{"compound": "Ag1 Cu1 S2 Tl2", "space_group": "P2₁/c", "method": "r2SCAN", "net spin moment [μ_B/atom]": 0.0}
{"compound": "paraelectric SbSI", "space_group": "Pnma", "method": "an independent-particle absorption spectrum (r2SCAN+D4, shifted to HSE06's gap)", "remark": "by direct transitions alone, 0.16 eV above the indirect gap", "photon energy at which the absorption coefficient reaches 1 μm⁻¹ [eV]": 2.46}
{"compound": "Os1 Sc1 Tc1 W1", "space_group": "P4/nmm", "method": "r2SCAN", "formation energy [eV per atom]": -0.3}
{"compound": "Be2 C2 Nb1 Sc1", "space_group": "P6̄m2", "method": "r2SCAN", "volume [Å³/atom]": 10}
{"compound": "Pr1 Pt1", "space_group": "Cmcm", "method": "r2SCAN+rVV10", "mass density [g cm⁻³]": 11.48, "energy relative to competing phases [meV atom⁻¹]": 5, "D(E_F) [per eV per atom]": 0.64}
{"compound": "Co2 P2 Rb1", "space_group": "I4/mmm", "method": "PBEsol", "intrinsic (phonon-limited) resistivity along the easy transport direction at 300 K [μΩ-cm]": 12.90, "resistivity anisotropy ρ_max/ρ_min": 9.72, "phonon-limited electrical resistivity at 77 K from the Ziman formula [μΩ-cm]": 1.99, "temperature coefficient of the phonon-limited resistivity at 300 K [% per K]": 0.398, "Drude transport lifetime τ_tr at T = 300 K [fs]": 24.9, "PBEsol plasma energy [eV]": 3.27}
{"compound": "B1 Be1 La1", "space_group": "P6̄m2", "method": "r2SCAN", "largest site-resolved magnetic moment [μ_B]": 0.16, "volume magnetization μ_0M [T]": 0.03, "Fermi-level spin polarization magnitude [%]": 52, "energy by which FM order is favored over the best competing order [meV per magnetic atom]": 27}
{"compound": "In2 Sc3 Se4", "space_group": "P3̄m1", "method": "r2SCAN+rVV10, for the best-conducting or the mean polarisation", "ħω_p of the lowest plasmon (most conductive polarisation or polarisation average) [eV]": 17.17}
{"compound": "Ba1 P2 Ru2", "space_group": "I4/mmm", "method": "r2SCAN", "mass density [g cm⁻³]": 6.69, "energy relative to competing phases [meV atom⁻¹]": -241, "atomization energy per atom [eV per atom]": 5.36, "D(E_F) [per eV per atom]": 0.33}
{"compound": "rhombohedral Sb₂Se₃", "space_group": "R3̄m", "experiment": "Sb2Se3 (orthorhombic, Pnma): formation enthalpy -127.6 kJ/mol (298 K)", "method": "r2SCAN+D4", "formation energy [eV per atom]": -0.3}
{"compound": "NaMgGa4", "space_group": "P-6m2", "method": "PBEsol, harmonic", "softest optical mode frequency at q = 0 in GGA-PBEsol (negative if unstable) [1/cm]": 85, "highest zone-centre vibrational frequency in PBEsol neglecting LO–TO splitting [1/cm]": 218, "PBEsol frequency of the softest cell-doubling mode (negative values denote imaginary modes) [1/cm]": 47, "most negative imaginary-mode wavenumber calculated with the PBEsol functional (0 if none) [1/cm]": 0, "maximum phonon frequency (PBEsol) [1/cm]": 235, "PBEsol mean phonon frequency ⟨ω⟩ [1/cm]": 144}
{"compound": "Bi2 Cl1 Se4 Y1", "space_group": "C2/m", "method": "r2SCAN+rVV10", "volume [Å³/atom]": 27}